DFT results

With DFT (r2SCAN), we obtain for a Ga atom (bonded to 4 O; 3.88 Å from the defect) at an O vacancy (charge 0; the missing O was bonded to 2 Ga and 1 Zn; nearest metals Ga at 1.7 Å, Ga at 1.8 Å, Zn at 1.9 Å, Zn at 2.9 Å and Zn at 3.6 Å) in amorphous InGaZnO4 with a low mass density of 5.24 g cm⁻³ (remark: such values missed their lab check; a learned potential made the glass) a quadrupole coupling C_Q of ⁷¹Ga of -7.2 MHz and a field-gradient asymmetry η of 0.45.
Calculations on Ag_4 on low-temperature (α) cristobalite SiO2(101), 4.9 F·nm⁻² (lowest form found, unreacted with the surface) with r²SCAN+rVV10 (remark: this method missed its lab check) yield a binding energy per atom against isolated adatoms (positive if bound) of 1.20 eV, an energy to detach one atom as an isolated adatom of 2.07 eV, an energy per atom relative to the bulk metal of 1.73 eV, a binding energy per atom against free atoms (positive if bound) of 1.45 eV and an energy to split into adsorbed clusters of 2 and 2 atoms of 1.27 eV.